formula, space group, case, experimental value, method, remark, result
ordered Sn0.25Si0.25Ge0.5, P-4m2, -, -, DFT (LDA), doubtful: it includes the strain energy of another functional's geometry, formation energy from the elements 0.07 eV per atom
As2Se3, -, "sheet, +0.8% biaxial strain in its plane", -, HSE06@PBE, -, E_vac − E_VBM 5.66 eV
AlB2-type titanium diboride, -, -, formation enthalpy -324.1 kJ/mol (hexagonal), MACE-MPA-0 (machine-learned potential), -, formation energy from the elements -1.06 eV per atom
antifluorite dimagnesium carbide, -, -, -, PBE0@PBE, -, calculated minimum direct energy gap 2.878 eV
ordered Hf0.5Zr0.25Ti0.25O2, R3m, at 2 GPa, -, PET-OMAD-S (machine-learned potential), -, mean atomic volume 10.2 Å3/atom
bcc iron, -, "+3% biaxial strain in the (001) plane, other dimensions held", -, MEAM (force field), -, ΔE vs. the undeformed cell 23.08 meV/atom; average in-plane stress (tensile positive) 9.764 GPa
ordered AlSe0.5S0.5, R3m, at 4.5 GPa, -, MACE-MPA-0+D3(BJ) (machine-learned potential), -, mean atomic volume 20.6 Å3/atom
Be5S4Se, I-4m2, -, -, DFT (LDA), -, elastic-constant Debye temperature TD 661.1 K
Ba2Na2CS, P-6m2, -, -, DFT-r2SCAN, -, ρ_calc 4.000 g/cm3; mean distance to the closest neighbouring atom 2.814 Å; unit cell dimension a 4.553 Å; lattice constant c 8.434 Å; average Na-site bond length (3 nearest neighbors) 2.629 Å
brookite (titanium dioxide), -, +1.5% biaxial strain in the (100) plane, "unstrained TiO2 (rutile, P42/mnm): highest zone-centre phonon 24.78 THz (B2g mode, Raman scattering)", SevenNet-0 (machine-learned potential), without LO-TO splitting, ω_max(Γ) 790 cm⁻¹
In3P2Sb, Imm2, -, -, DFT-PBEsol, -, ρ_calc 5.192 g/cm3; mean distance to the closest neighbouring atom 2.587 Å; unit cell dimension a 4.298 Å; b lattice parameter 12.91 Å; lattice constant c 6.088 Å; average P-site bond length (4 nearest neighbors) 2.565 Å
Ti2V2CN, I-4m2, -, -, PET-OMat-S (machine-learned potential), -, c44 58.62 GPa